Calculated properties

According to r2SCAN+rVV10, KLiAgSbS4 in P-421m has a V/N of 24 A^3/atom.